formula & symmetry & case & functional & remark & result \\
\hline
TiGeSi & C2/c & (010) slab, d_slab = 8.3 Å & PBEsol & - & density of states within about 0.2 eV of the Fermi energy 0.538 states/eV per atom \\
intermetallic CoAg2Cu & P4mm & (110) slab, d_slab = 7.7 Å & LDA & doubtful: it includes the strain energy of another functional's geometry & surface energy γ 1.6 J m⁻² \\
intermetallic TiNbAl6 & C2/m & (010) slab, d_slab = 5.8 Å & PBE & - & average nearest-neighbor distance ⟨d_NN⟩ 2.700 Å; vertical distance between the film's topmost and bottommost nuclei 3.924 Å; shortest interatomic contact 2.673 Å \\
ordered GaSe0.75S0.25 & Cm & 2D form, 4 layers thick & rVV10 & - & orientationally averaged effective hole mass (harmonic average) 2.014 m₀ \\
magnesium cadmium zinc oxide (MgCd2Zn3O6) & P31m & (10-10) slab, d_slab = 15.3 Å & PBE & - & EA 4.8 eV \\
ordered InP0.6As0.4 & R3m & (11-20) slab, d_slab = 4.3 Å & PBE & - & surface energy γ 0.4 J m⁻² \\
lanthanum yttrium oxide (La3YO6) & Pm & neutral La monovacancy (site 1 of 3), 30-atom cell, chemical potentials of the pure elements & PBE & doubtful & formation enthalpy 11.4 eV \\
In4Al2PSb5 & P3m1 & neutral antisite P on the In sublattice (site 3 of 4), 36-atom cell, chemical potentials of the pure elements & MACE-MPA-0 (machine-learned potential) & - & formation enthalpy 1.0 eV \\